Calculated properties

Compound	Symmetry	System	Theory	Remark	True stress at 15% tensile strain [GPa]	True stress at 17.5% tensile strain [GPa]	True stress at 20% tensile strain [GPa]	True stress at 22.5% tensile strain [GPa]	True stress at 25% tensile strain [GPa]	True stress at 27.5% tensile strain [GPa]
ZrC	Fm-3m	under uniaxial tension along [110], all other stress components relaxed	RPBE	past the first instability in r2SCAN	38.7	42.0	44.6	46.5	47.7	48.3